{"compound": "wurtzite ZnS", "space_group": "P63mc", "method": "derived from G0W0 with the Wannier-Mott model (from r²SCAN)", "calculated mismatch between the optical gap and 2.5 eV [eV]": 1.19}